{"formula": "SnVAsO6", "sg": "P312", "xc": "PET-OMat-S (machine-learned potential)", "remark": "not the ground state", "K0 [GPa]": 168}
{"formula": "Ga1 In3 N7 Sc3", "sg": "R3m", "case": "(0001) plane strained biaxially by +0.5%", "xc": "DFT (LDA)", "calculated minimum vertical band gap [eV]": 0.768}
{"formula": "Cd4 S5 Te2 Zn3", "sg": "R3m", "case": "(0001) plane strained biaxially by -1%", "xc": "r²SCAN+rVV10", "E_strain [meV/atom]": 1.513, "average in-plane stress (tensile positive) [GPa]": -0.985}
{"formula": "ordered K0.4Na0.6H", "sg": "C2/m", "xc": "r²SCAN+SOC", "hole effective mass (harmonic mean over directions) [m_0]": 2.214}